## WO<sub>3</sub> (space group #14), interstitial Co
hybrid DFT (HSE06) results
E(+4/+3) - E<sub>VBM</sub>: 0.36 eV
E<sub>CBM</sub> - E(+4/+3): 2.71 eV
E(+3/+2) - E<sub>VBM</sub>: 0.80 eV
E<sub>CBM</sub> - E(+3/+2): 2.27 eV

## cubic MgO<sub>2</sub>, missing O atom
hybrid DFT (HSE06) results
E(0/−1) - E<sub>VBM</sub>: 3.54 eV
E<sub>CBM</sub> - E(0/−1): 2.82 eV
E(−1/−2) - E<sub>VBM</sub>: 4.22 eV
E<sub>CBM</sub> - E(−1/−2): 2.13 eV

## alpha-SnSe, missing Sn atom
hybrid DFT (HSE06) results
remark: further charges may be stable
E(+2/0) - E<sub>VBM</sub>: 0.09 eV
E<sub>CBM</sub> - E(+2/0): 0.95 eV
E(0/−2) - E<sub>VBM</sub>: 0.12 eV
E<sub>CBM</sub> - E(0/−2): 0.93 eV

## α-Al<sub>2</sub>O<sub>3</sub>, C–vacancy defect pair (C<sub>Al</sub>–v<sub>O</sub>)
PBE0 results
remark: C_Al–v_O(+3) may not be converged; C_Al–v_O can rearrange into a lower defect
E(+3/+1) - E<sub>VBM</sub>: 3.50 eV

## SrAl<sub>2</sub>S<sub>4</sub> (space group #70), Mn atom occupying an Al lattice site, site 32h at 0.08 0.3 0.25
hybrid DFT (HSE06) results
E(+1/0) - E<sub>VBM</sub>: 0.61 eV
E<sub>CBM</sub> - E(+1/0): 4.20 eV
E(0/−1) - E<sub>VBM</sub>: 1.40 eV
E<sub>CBM</sub> - E(0/−1): 3.41 eV

## half-Heusler ScNiSb, Ge atom occupying a Sb lattice site
hybrid DFT (HSE06) results
E(0/−1) - E<sub>VBM</sub>: 0.02 eV
E<sub>CBM</sub> - E(0/−1): 0.37 eV

## cubic In<sub>2</sub>O<sub>3</sub>, P atom occupying an O lattice site
hybrid DFT (HSE06) results
remark: further charges may be stable
E(+3/+1) - E<sub>VBM</sub>: 2.15 eV
E<sub>CBM</sub> - E(+3/+1): 0.45 eV
E(+1/0) - E<sub>VBM</sub>: 2.57 eV
E<sub>CBM</sub> - E(+1/0): 0.03 eV

## Sr<sub>2</sub>Zr<sub>3</sub>O<sub>8</sub> (space group #12), antisite Sr on the Zr sublattice, site 4h at 0 0.26 0.5
hybrid DFT (HSE06) results
E(+3/+2) - E<sub>VBM</sub>: 0.43 eV
E<sub>CBM</sub> - E(+3/+2): 5.08 eV
E(+2/−1) - E<sub>VBM</sub>: 0.94 eV
E<sub>CBM</sub> - E(+2/−1): 4.56 eV
E(−1/−2) - E<sub>VBM</sub>: 1.33 eV
E<sub>CBM</sub> - E(−1/−2): 4.18 eV

## half-Heusler ScAuSn (space group F-43m), B on Sn's site
r2SCAN with HSE06 band edges results
E(0/−1) - E<sub>VBM</sub>: 0.03 eV
E<sub>CBM</sub> - E(0/−1): 0.28 eV

## Hg<sub>2</sub>P<sub>2</sub>O<sub>7</sub>·2H<sub>2</sub>O (space group #2), Li atom occupying a Hg lattice site, site 2i at 0.19 0.23 0.02
r2SCAN with HSE06 band edges results
remark: further charges may be stable
E(0/−1) - E<sub>VBM</sub>: 1.37 eV
E<sub>CBM</sub> - E(0/−1): 2.40 eV

## ZnAs2O4 (space group P21/c), Se on As's site, site 4e at 0.49 0.72 0.91
hybrid DFT (HSE06) results
E(+1/−1) - E<sub>VBM</sub>: 2.91 eV
E<sub>CBM</sub> - E(+1/−1): 1.93 eV

## Sr2TiO(PO4)2 (space group Cc), Sr on Ti's site
hybrid DFT (HSE06) results
E(−1/−2) - E<sub>VBM</sub>: 1.40 eV
E<sub>CBM</sub> - E(−1/−2): 3.13 eV

## MgGa4O7 (space group C2/c), interstitial O
hybrid DFT (HSE06) results
E(+2/+1) - E<sub>VBM</sub>: 0.54 eV
E<sub>CBM</sub> - E(+2/+1): 3.97 eV
E(+1/0) - E<sub>VBM</sub>: 1.78 eV
E<sub>CBM</sub> - E(+1/0): 2.73 eV
E(0/−1) - E<sub>VBM</sub>: 2.85 eV
E<sub>CBM</sub> - E(0/−1): 1.66 eV

## Sr<sub>2</sub>Bi<sub>2</sub>O<sub>2</sub>S<sub>3</sub> (space group #12), missing O atom
hybrid DFT (HSE06) results
E(+2/0) - E<sub>VBM</sub>: 1.01 eV
E<sub>CBM</sub> - E(+2/0): 1.07 eV

## kesterite Cu<sub>2</sub>MgSnSe<sub>4</sub>, Al atom occupying a Sn lattice site
r2SCAN with HSE06 band edges results
E(0/−1) - E<sub>VBM</sub>: 0.05 eV
E<sub>CBM</sub> - E(0/−1): 0.92 eV

## Sr<sub>3</sub>Al<sub>2</sub>As<sub>4</sub> (space group #15), Cr atom occupying an Al lattice site
hybrid DFT (HSE06) results
E(+1/0) - E<sub>VBM</sub>: 0.07 eV
E<sub>CBM</sub> - E(+1/0): 1.71 eV
E(0/−1) - E<sub>VBM</sub>: 0.51 eV
E<sub>CBM</sub> - E(0/−1): 1.27 eV
E(−1/−2) - E<sub>VBM</sub>: 1.26 eV
E<sub>CBM</sub> - E(−1/−2): 0.52 eV